Calculated properties

## L12 AgCu3 (Pm-3m)
PET-OMAD-S (machine-learned potential) results
minimum optical phonon frequency ω_min at the Γ point (imaginary modes negative): 131.4 1/cm

## intermetallic SrAgZn2In (Imm2)
r2SCAN+SOC results
E_form: -0.27 eV atom⁻¹

## Sc2AsPS8 (P1)
HSE06+D3(BJ) results
maximum phonon frequency at Γ (simulation cell): 620.0 1/cm
ΔE_mix vs. P-1 ScPS4 and P-1 ScAsS4: 2.614 meV atom⁻¹

## HfSi4C5 (P3m1)
r2SCAN+D3(BJ) results
hole effective mass (harmonic mean over directions): 0.682 m0